First-principles data

zinc-blende GaAs, O atom occupying an As lattice site adjacent to an As vacancy, M_tot = 1 μ_B at q = -1, M_tot = 0 μ_B at q = -2, metastable state at q = -1 by r2SCAN + one-dimensional multiphonon theory with HSE06 coupling (remark: one charge is never the lowest (negative U); the same atoms are lower as another defect; one vibration describes it poorly; the carrier changes its orbital on the way; such values missed their lab check badly, and real capture can be far faster) => σn (direct multiphonon, 300 K, q = -1) 1.8e-17 cm²
InGaZnO4 [No. 10], W atom occupying an In lattice site adjacent to a Zn vacancy, with an ordered cation distribution, In sublattice site surrounded by 6 O at 2.19 Å on average, net spin moment 0 μB when the charge is +1 and 1 μB when it is 0 by r2SCAN + one-dimensional multiphonon theory with HSE06 coupling (remark: one charge would lose its carrier to a band; other routes probably dominate; such values missed their lab check badly, and real capture can be far faster) => σn (direct multiphonon, 300 K, q = +1) 2.8e-20 cm², hole capture cross section by direct multiphonon emission at room temperature for the defect in charge state 0 2e-21 cm²
monoclinic Ga2O3, Zr atom occupying a Ga lattice site adjacent to an O vacancy, on the 6-fold O-coordinated Ga site (mean Ga–O 2.00 Å) and the 4-fold Ga-coordinated O site (mean O–Ga 2.01 Å), magnetic moment 1 μB in the +2 charge state and 0 μB in the +1 state, metastable configuration for charges +2 and +1 by DD-r2SCAN + one-dimensional multiphonon theory with HSE06 coupling (remark: one charge is never the lowest (negative U); the pair isn't bound at some charges; from an extrapolated curve; such values missed their lab check badly, and real capture can be far faster) => σn (direct multiphonon, 300 K, q = +2) 1.5e-15 cm²
antiferrodistortive SrTiO3, Al atom occupying a Ti lattice site, μ_tot(q = 0) = 1 μB, μ_tot(q = -1) = 0 μB by DD-r2SCAN + one-dimensional multiphonon theory with HSE06 coupling (remark: one charge is never the lowest (negative U); depends on the cell's size; may include a distortion of the host itself; such values missed their lab check badly, and real capture can be far faster) => σn (direct multiphonon, 300 K, q = 0) 1e-23 cm²
wurtzite GaN [No. 186], Fe atom occupying a Ga lattice site adjacent to interstitial N, μ_tot(q = 0) = 4 μB, μ_tot(q = -1) = 3 μB by HISS + one-dimensional multiphonon theory with HSE06 coupling (remark: such values missed their lab check badly, and real capture can be far faster) => σn (direct multiphonon, 300 K, q = 0) 3.5e-19 cm²
sinoite (Si2N2O), Cr atom occupying a Si lattice site, μ_tot(q = -3) = 3 μB, μ_tot(q = -4) = 4 μB by DD-r2SCAN + one-dimensional multiphonon theory with HSE06 coupling (remark: one charge is never the lowest (negative U); the same atoms are lower as another defect; the spin is unsure; an unsure charge correction; the repulsion is overstated; such values missed their lab check badly, and real capture can be far faster) => σn (direct multiphonon, 300 K, q = -3) 1.2e-23 cm²
beta-Si3N4 [No. 176], Ge atom occupying a Si lattice site adjacent to a P atom occupying a Si lattice site, M_tot = 0 μ_B at q = -1, M_tot = 1 μ_B at q = -2, metastable state at q = -2 by HSE06 + one-dimensional multiphonon theory (remark: it has rearranged away from the named sites; one charge is never the lowest (negative U); such values missed their lab check badly, and real capture can be far faster) => σn (direct multiphonon, 300 K, q = -1) 1.2e-19 cm², σn (direct multiphonon, 150 K, q = -1) 7.9e-22 cm², σn (direct multiphonon, 450 K, q = -1) 1.4e-18 cm², electron trapping coefficient at room temperature via direct multiphonon emission, trap charge state -1 prior to capture 1.7e-12 cm³/s, local Arrhenius activation energy of the electron-capture cross-section σn at about 300 K, trap charge -1 before capture 0.17 eV
m-HfO2, Ba atom occupying a Hf lattice site adjacent to H in an interstitial position, μ_tot(q = +1) = 0 μB, μ_tot(q = 0) = 1 μB by HISS + one-dimensional multiphonon theory with HSE06 coupling (remark: a lower electronic state was found; one charge is never the lowest (negative U); the carrier changes its orbital on the way; the host also self-traps holes; such values missed their lab check badly, and real capture can be far faster) => hole capture cross section by direct multiphonon emission at room temperature for the defect in charge state 0 3.5e-17 cm²